Calculated properties

Q: What does HSE06-D3(BJ) on r²SCAN+rVV10 geometries give for PtSSe (S/Pt/Se, bottom to top) atop monolayer HfS₂, AbC BaC stacking (site order bottom to top, uppercase = anion, coherently strained layers) (remark: not checked against measurements; sensitive to the layer spacing, which this method didn't relax)?
A: The energy relative to AbC AcB stacking is 6.65 meV per unit cell.